DFT results

TASK predicts that Ta on Hf's site near the interface of monoclinic HfO2(001) on amorphous SiO2 (1.0 Å into the monoclinic HfO2 from interface 2, at a site bonded to 7 O) (remark: one site in one model; the same calculation in HSE06 missed its lab check) has a height of the +1/0 charge-state transition level above the valence band maximum of monoclinic HfO2 of 4.72 eV and a height of the 0/-1 charge-state transition level above the valence band maximum of monoclinic HfO2 of 5.29 eV.